Simulation summary

According to rev-vdW-DF2, Pb2CuO2Cl2 (space group I4/mmm) (on the lattice of Ca2CuO2Cl2) has a mean distance to the nearest neighbour of 2.354 Å and a mean distance from the Pb site to its 4 nearest neighbours of 2.561 Å.

According to DFT-PBE, FePt2Ni (space group P4/mmm) has a net moment of 1.19 μB per atom.

According to DFT-r2SCAN, K₃CuCr₂O₈ (space group No. 164) (on the lattice of K3NaCr2O8) has a calculated band gap of 1.23 eV.

According to DFT-PBEsol, Al3PAs2 (space group P63mc) has a calculated band gap of 1.53 eV.